First-principles data

Compound; Symmetry; Method; Remark; Energy of mixing ΔE_mix (reference states: NbN and TaN, both in space group P63/mmc) [meV per atom]
ordered Ta0.125Nb0.875N; P-6m2, #187; optB88-vdW; doubtful: it includes the strain energy of another functional's geometry; -2.030